DFT results

We ran TASK on r2SCAN geometries on cadmium-doped GaAlAs₂ (P-4m2) containing 3.4×10²⁰ cm⁻³ of substitutional Cd_Ga (3.12% of that sublattice) (ordered alloy, periodic array of neutral dopants, at the undoped r2SCAN lattice, no spin-orbit coupling) (remark: not checked against measurements) and found that its Fermi level below the valence band edge (undoped host with as many holes in jellium) is 0.126 eV.